Calculated properties

crystal, symmetry, system, method, remark, result
the gas-phase dissociation MoF2Cl → MoFCl + F, -, -, PBE0-D3(BJ)//ωB97X-D3(BJ), not checked against measurements, bond dissociation energy at 0 K 5.22 eV
CH3NCNCH2 adspecies on the Si termination of CoSi2(111), -, -, optB88-vdW//rev-vdW-DF2, the same calculation in rev-vdW-DF2 missed its lab check, "formation energy E_f with respect to gaseous CH4, NH3 and H2 3.99 eV"
the reaction AlH(N(CH3)2)* → AlH* + N(CH3)2* on Al/Rh-terminated RhAl(110), -, -, optB88-vdW//rev-vdW-DF2, the same calculation in rev-vdW-DF2 missed its lab check, activation energy from the adsorbed reactant 0.90 eV
"a-InGaZnO4 (low density, 5.53 g/cc)", -, "O atom (neighbours Ga at 1.88 Å (which has 4 O), Ga at 1.91 Å (4 O), Zn at 2.06 Å (4 O), Zn at 2.40 Å (4 O); 2.29 Å from the defect) at an O vacancy (charge 0; the missing O was bonded to 1 In, 1 Ga and 1 Zn; nearest metals Zn at 2.2 Å, In at 2.2 Å, Ga at 2.6 Å, Zn at 3.2 Å and Zn at 3.3 Å)", HSE06 ΔSCF on r2SCAN geometries, not checked against measurements; a learned potential made the glass; it may ionize in a larger cell, "EB(O 1s) − ⟨EB(O 1s, defect-free film)⟩ 1.27 eV"
reaction N2H4* + Cl* → NH2NH* + HCl* on Mo(110) precovered with 8.9 Cl per nm², -, supercell area of 1.12 nm², harmonic transition-state theory on RPBE//rev-vdW-DF2, "the layer rearranges into a higher form than its reference, and a lower one may exist; the barrier may be too high, as the path starts above the reactants' lowest state", "log10 of the forward reaction rate per site in s⁻¹ at unit coverages and 200 °C 12.4; log10 of the forward reaction rate per site in s⁻¹ at unit coverages and 300 °C 12.7; log10 of the forward reaction rate per site in s⁻¹ at unit coverages and 400 °C 13.0; log10 of the reverse rate coefficient in s⁻¹ per surface site at 300 °C, for unit coverages of the reacting species 5.1"
dissociation of adsorbed Ta(NH)Cl5 to adsorbed TaCl5 and NH on N-terminated ε-TaN(10-11), -, -, r2SCAN+rVV10//rev-vdW-DF2, the same calculation in rev-vdW-DF2 missed its lab check; further bonds break past the saddle, activation energy from the adsorbed reactant 1.80 eV
antipolar orthorhombic (Pbca) Hf0.5Zr0.5O2 co-doped with 12.5 cat.% La and 12.5 cat.% Ta, -, "σ = 0, single SQS configuration, Hf12Zr12La4Ta4O64", HSE06 on r2SCAN+rVV10 geometries, not checked against measurements, calculated band gap Eg (counting any defect levels) 4.79 eV
polycrystalline CsCl-type RuAl interconnect line with no liner, -, "trench AR 2, 295 K, non-specular walls, grains one line-width long", PBEsol + a Boltzmann-Landauer line model, "not checked against measurements; some of the line model's inputs missed their lab checks; the grain boundaries' resistance may not be converged; a grain boundary is taken without spin, though a magnetic state lies lower; another form of a grain boundary would change it", line resistance (8 nm trench width) 2280 Ω/μm; line resistance (10 nm trench width) 1230 Ω/μm; line resistance (15 nm trench width) 411 Ω/μm; line resistance (20 nm trench width) 193 Ω/μm; line resistance (50 nm trench width) 20.0 Ω/μm
the reaction AlH(CH3)2* → AlH(CH3)* + CH3* on Al/Ir-terminated IrAl(110), -, -, harmonic transition-state theory on RPBE//rev-vdW-DF2, a bond is so stretched that an adsorbate may be little more than its pieces; it probably has a faster way to split, "log10 of the forward rate constant in s⁻¹ at 200 °C 6.5; log10 of the forward rate constant in s⁻¹ at 300 °C 7.4; log10 of the forward rate constant in s⁻¹ at 400 °C 8.1; log10 of the reverse rate coefficient in s⁻¹ per surface site at 300 °C, for unit coverages of the reacting species 4.4"
"Ru (0001), bare", -, "reaction RuO4 → RuO3* + O* at a full inhibitor layer of thiophene (bound by thiophene → C4H4S*; 2.5 per nm²), less one molecule per cell,, 10 Pa gas pressure, 1.57 nm² cell", transition-state theory on r2SCAN+rVV10, not checked against measurements; an unconfirmed saddle; other bonds change too; with estimated vibrations, "log10 of the net turnover frequency in s⁻¹ at 150 °C, neglecting competing reactions 4.3; log10 of the net turnover frequency in s⁻¹ at 250 °C, neglecting competing reactions 4.3; log10 of the net turnover frequency in s⁻¹ at 350 °C, neglecting competing reactions 4.2"
"aniline adsorbed on a free monolayer of MoS2, with one top S in 16 missing", -, "coverage 0.72 per nm², intact", r2SCAN+rVV10, -, "surface deformation energy 0.00 eV; ΔE_def of the adsorbate 0.00 eV; interaction energy between the distorted adsorbate and distorted surface -0.64 eV; ΔEc,nl on adsorption (nonlocal dispersion term) -0.40 eV"
polar orthorhombic ZrO2 (space group 29) with cation-site Ga at 6.25% and compensating O vacancies on 1.56% of the O sublattice, -, "(001) film, -3% epitaxial strain, one Zr30Ga2O63 SQS supercell", r2SCAN+rVV10, -, mean net Bader charge of Ga 2.03 e; mean net Bader charge of Zr 2.68 e; mean net Bader charge of O -1.34 e
gaseous Pd(acac)2, -, name: bis(acetylacetonato)palladium, binary-encounter-Bethe (BEB) theory on Hartree-Fock orbitals with an ωB97M-V threshold, not checked against measurements; Hartree-Fock's electronic state may differ from DFT's, total ionization cross section at an incident electron energy of 70 eV 31.5 Å²; total ionization cross section at an incident electron energy of 100 eV 31.7 Å²; total ionization cross section at an incident electron energy of 200 eV 26.3 Å²; total ionization cross section at an incident electron energy of 500 eV 16.1 Å²; total ionization cross section at an incident electron energy of 1000 eV 9.89 Å²
RuSi, Pm-3m, "(100) surface, outer planes as cut: Ru/Si/Ru/Si at depths of 0.0/1.5/2.9/4.4 Å", RPBE//rev-vdW-DF2, not checked against measurements, E_vac − EF 4.16 eV
amorphous In-Ga-Zn-O (In:Ga:Zn = 3:1:2), -, "O atom (bonded to 4 In; 3.14 Å from the defect) at an O vacancy (charge 0; the missing O was bonded to 2 In, 1 Ga and 1 Zn; nearest metals In at 1.5 Å, In at 1.7 Å, Ga at 2.3 Å, Zn at 2.9 Å and Ga at 3.4 Å)", r2SCAN, such values missed their lab check; a learned potential made the glass; includes a lasting rearrangement of the glass, ¹⁷O QCC (C_Q) 1.92 MHz; asymmetry parameter η of the electric field gradient tensor 0.33
"o-Hf0.5Zr0.5O2 (Pca2₁, polar)", -, "(101)-oriented film, ε = +3% (biaxial), one Hf16Zr16O64 special quasirandom structure, monodomain, x1 along the long cell axis, x3 along P referenced to fluorite", r2SCAN+rVV10, not checked against measurements, elastic modulus C44 77 GPa; elastic modulus C55 39 GPa; elastic modulus C66 99 GPa